Simulation summary

## Li-Cr-Al compound LiCrAl₆ (P4/mmm)
r2SCAN meta-GGA results
principal component of the electric field gradient at the lithium site: -0.02 ×10²¹ V/m²
principal component of the electric field gradient at the chromium site: 0.75 ×10²¹ V/m²
EFG asymmetry parameter η at the Cr site: 0.00
magnitude of C_Q(Cr): 2.71 MHz
highest ν_NQR(Cr): 1.35 MHz

## Mg-In-Ga compound MgIn₆Ga (P4/mmm)
r2SCAN meta-GGA results
ε_2^inter(0.5 eV): 269
ε_2^inter(0.75 eV): 132
ε_2^inter(1 eV): 88
ε_2^inter(1.25 eV): 57
ε_2^inter(1.5 eV): 33
ε_2^inter(2 eV): 14

## YPd₄Ge (yttrium palladium germanide) (Pmma)
r2SCAN meta-GGA results
resistivity–mean free path product along the worst axis: 44.7 ×10⁻¹⁶ Ω m²

## CdPu₂O₈ (cadmium plutonium oxide) (C2/m)
r2SCAN meta-GGA results
m_e*: 4.00 m_0

## Y2Fe3Ni (R-3m)
r2SCAN meta-GGA results
wavelength of the reflectance dip: 420 nm
reflectivity at the dip: 48 %

## Ag-In-Ga compound AgIn₄Ga₅ (C2)
r2SCAN meta-GGA results
number of electrons in occupied 4s states per Ga atom: 1.2
centre of gravity of the occupied Ga 4s states with respect to the Fermi energy: -5.88 eV
number of electrons in occupied 4p states per Ga atom: 2.0
centre of gravity of the occupied Ga 4p states with respect to the Fermi energy: -3.62 eV

## Ca-Rh-Ga compound CaRh₂Ga₃ (Cmcm)
r2SCAN meta-GGA results
small-sphere absorption in water over the 400–700 nm range: 25 μm²/μm³
small-sphere absorption in water over the 700–1350 nm range: 6.1 μm²/μm³

## Ag₂BiAsSe₄ (Imma)
HSE06 hybrid DFT results
computed minimum direct energy gap: 1.28 eV
computed band gap including spin-orbit coupling: 0.23 eV
computed minimum direct band gap with spin-orbit coupling: 1.18 eV

## Sc-Ti-Ga compound ScTi₅Ga₃ (P6₃/mcm)
r2SCAN meta-GGA results
magnitude of C_Q(Ga): 12.6 MHz
highest ν_NQR(Ga): 6.96 MHz

## Ta₂Se₃ (tantalum selenide) (P2₁/m)
r2SCAN meta-GGA results
C44: 60.6 GPa
C55: 52.3 GPa
C66: 44.4 GPa
C15: 23.7 GPa
C25: 13.7 GPa
C35: 19.5 GPa

## CoSb₂O₄ (P4₂/m)
r²SCAN+U shifted to the HSE06 gap results
E_onset (direct absorption, α = 1/μm): 3.31 eV
computed absorption edge offset above E_g: 0.31 eV
E_onset (direct absorption, α = 10/μm): 4.06 eV
direct optical absorption coefficient α at λ = 589 nm: 0.00 per μm
ideal PCE at 0.5 μm absorber thickness (direct transitions only): 1.9 %

## La₂Co₂SnC (lanthanum cobalt tin carbide) (Immm)
r2SCAN meta-GGA results
C11: 180 GPa
C12: 80.0 GPa
C13: 56.0 GPa
C22: 180 GPa
C23: 45.0 GPa
C33: 106 GPa

## Sr-Au-Bi compound Sr₂AuBi₂ (C2/m)
r²SCAN+rVV10 results
C11: 71.8 GPa
C12: 27.9 GPa
C13: 25.2 GPa
C22: 78.8 GPa
C23: 29.3 GPa
C33: 57.5 GPa

## orthorhombic CsAgCl₂
r²SCAN+rVV10 shifted to the HSE06 gap results
refractive index n (λ → ∞): 1.79
electronic part of the relative permittivity (ε_el): 3.20
refractive index at a wavelength of 589 nm: 1.82
Δn(λ → ∞): 0.017
double refraction for 589 nm light: 0.018
V-number: 37

## Pd₆Cu₅Ge (palladium copper germanide) (Immm)
r2SCAN meta-GGA results
formation enthalpy: -0.2 eV per atom

## La5Ni2Te (I4/mcm)
r2SCAN meta-GGA results
average net Bader charge per La atom: 0.97 e
average net Bader charge per Ni atom: -1.66 e
average net Bader charge per Te atom: -1.51 e

## Ti-Pd-Cu compound TiPdCu₂ (Pmmn)
r2SCAN meta-GGA results
free-carrier plasma frequency: 3.71 eV
Fermi velocity v_F (rms): 3.45 ×10⁵ m/s
product of resistivity and mean free path: 13.9 ×10⁻¹⁶ Ω m²
ħω_p,min: 2.98 eV
highest plasma frequency ω_p in any direction: 4.78 eV
resistivity scaling figure of merit ρλ for the best axis: 8.90 ×10⁻¹⁶ Ω m²

## Cs₃Dy₃PaS₈ (cesium dysprosium protactinium sulfide) (R3̄m)
r²SCAN+rVV10 shifted to the HSE06 gap results
n(E ⊥ c) at 589 nm: 2.27
refractive index for 589 nm light polarised parallel to the c-axis: 2.07

## LiThRhGe₂ (lithium thorium rhodium germanide) (I4̄m2)
r2SCAN meta-GGA results
V/N: 18 Å^3/atom

## Sc-Mg-Ga-Al compound ScMgGaAl (Pmmm)
r2SCAN meta-GGA results
C11: 154 GPa
C12: 48.1 GPa
C13: 41.6 GPa
C22: 148 GPa
C23: 22.7 GPa
C33: 150 GPa

## AuZn2Sn (Cm)
r2SCAN meta-GGA results
DOS(E_F): 0.32 per eV per atom

## C24H18N6O2 (P-1)
r²SCAN+rVV10 results
average net Bader charge per C atom: 0.27 e
average net Bader charge per H atom: 0.13 e
average net Bader charge per O atom: -1.24 e
average net Bader charge per N atom: -1.04 e

## CsCr₃F₉ (cesium chromium fluoride) (P6/mmm)
r²SCAN+U results
minimum chromium–fluorine bond distance d_min: 1.95 Å
minimum cesium–fluorine bond distance d_min: 3.29 Å

## Mg-Ag-Au-In compound MgAgAuIn (F4̄3m)
r2SCAN meta-GGA results
minimum silver–indium bond distance d_min: 2.89 Å
minimum magnesium–gold bond distance d_min: 2.89 Å